Calculated properties

Within PET-OMat-S (machine-learned potential), tetragonal Ge2IrNiPd2 [P-4m2] is found to have a bulk modulus of 161 GPa.
NaSbN2 [I-42d] was studied in PET-MAD-S 1.6 (machine-learned potential), where its bulk modulus equals 69 GPa.